alpha-quartz SiO2 in P3221, S on O's site next to interstitial F, charge -1, atom: S with 2 Si at 2.03 to 2.30 Å, part of the defect; HSE06 ΔSCF on r2SCAN geometries (remark: such values missed their lab check, which had only other elements); S 2p XPS chemical shift vs. S on the O site (q = 0) -2.23 eV
baddeleyite-type hafnium(IV) oxide, complex of a sulfur atom occupying an oxygen lattice site and an oxygen interstitial, charge -2, on the O site with 3 Hf at 2.04 to 2.14 Å, atom: S with 5 Hf at 2.40 to 3.07 Å and 9 O at 2.60 to 3.01 Å, part of the defect; HSE06 ΔSCF on r2SCAN geometries (remark: such values missed their lab check, which had only other elements); S 2p XPS chemical shift vs. S on the O site (q = 0) -0.52 eV
elemental silicon, complex of a substitutional sulfur dopant and a substitutional antimony dopant, charge +1, atom: S with 3 Si at 2.29 Å, part of the defect; HSE06 ΔSCF on r2SCAN geometries (remark: such values missed their lab check, which had only other elements; one k-point can split like atoms by about 0.3 eV; less sure, as charge may have moved towards the hole); S 2p XPS chemical shift vs. S on the Si site (q = 0) 0.19 eV
2H-MoS2 in P63/mmc, P on S's site, 2H polytype, at the measured lattice, charge -1, atom: S with 3 Mo at 2.39 Å, 3.2 Å from the defect; HSE06 ΔSCF on r2SCAN geometries (remark: such values missed their lab check, which had only other elements); ΔBE(S 2p) vs. defect-free bulk -0.50 eV
amorphous Al2O3 on monolayer MoS2, S atom (bonded to 3 Mo at 2.38 to 2.40 Å; 3.2 Å from the defect's centre; 1.5 Å into the monolayer MoS2 from the interface) at an O dangling bond (backed by one Al) (charge -1; 1.3 Å into the amorphous Al2O3 from the interface) in a stack; r2SCAN ΔSCF on HSE06+D3(BJ) geometries (remark: atoms' shifts narrowly missed their lab check; one small model of the interface); S 2p BE shift vs. the same atom without the defect -0.27 eV
2H-tungsten(IV) sulfide in No. 194, complex of a nitrogen atom occupying a sulfur lattice site and a missing sulfur atom, 2H polytype, at the measured lattice, charge +1, atom: S with 3 W at 2.37 to 2.42 Å, 3.3 Å from the defect; PBEsol ΔSCF on r2SCAN geometries (remark: such values missed their lab check, which had only other elements); ΔBE(S 2p) vs. defect-free bulk 0.51 eV